Computed values

rev-vdW-DF2 gives Ru substituting for one Si atom at a depth of 4.5 Å in Mo/Si-terminated tetragonal MoSi2(110) (remark: this method missed its lab check on pure metals) a formation energy of substitutional Ru on the Si site (referenced to the elemental solids) of 3.12 eV.
RPBE on rescaled rev-vdW-DF2 geometries gives S in place of one Rh atom 1.8 Å below the Rh(100) surface (S relaxes off the site) (remark: the same calculation in rev-vdW-DF2 missed its lab check on pure metals; metastable, as the impurity lies over 1 eV lower away from the site) a S-for-Rh substitutional energy with μ(S) = E(H2S, gas) − E(H2, gas) and μ(Rh) = E(solid Rh) per atom of 0.49 eV and an energy change on moving the impurity to this site from an equivalent site 3.7 Å below the surface of -1.11 eV.
RPBE on rescaled rev-vdW-DF2 geometries predicts that I in place of one Si atom 1.5 Å below the Si-terminated CoSi2(111) surface (remark: the same calculation in rev-vdW-DF2 missed its lab check on pure metals; the thin clean slab is slightly more stable with its upper planes slid; metastable, as the impurity lies over 1 eV lower away from the site) has a substitutional formation energy E_f (μ_I from gaseous HI minus 1/2 H2, μ_Si from bulk solid Si) of 3.91 eV and an energy change on moving the impurity to this site from an equivalent site 6.1 Å below the surface of -0.05 eV.
BEEF-vdW on rescaled rev-vdW-DF2 geometries gives Ni_Ti in TiSi2(111) (C54 phase, Si-terminated, site depth 4.7 Å) (lattice constants ordered a < b < c) (remark: the same calculation in rev-vdW-DF2 missed its lab check on pure metals; the clean surface is partly reconstructed) a substitution energy relative to bulk Ti and ferromagnetic bulk Ni of 1.96 eV.
rev-vdW-DF2 gives a single carbon atom substituted into the molybdenum lattice 2.1 Å beneath the (110) face (relaxed C position: off-site) (remark: this method missed its lab check on pure metals; a host atom moved far off its site) a substitutional incorporation energy (C supplied by gaseous CH4 minus 2 H2, displaced Mo going to crystalline Mo) of 3.06 eV and an energy change on moving the impurity to this site from an equivalent site 4.4 Å below the surface of -0.56 eV.
BEEF-vdW on rescaled rev-vdW-DF2 geometries gives one As atom filling a single Si vacancy in the uppermost plane of the Ni/Si-terminated NiSi (010) facet (b < a < c setting) (remark: the same calculation in rev-vdW-DF2 missed its lab check on pure metals) an E_subst for As replacing Si, with μ(As) = E(AsH3, gas) − (3/2)E(H2, gas) and μ(Si) = E(solid Si) per atom of -1.21 eV and an energy change on moving the impurity to this site from an equivalent site 5.0 Å below the surface of -1.23 eV.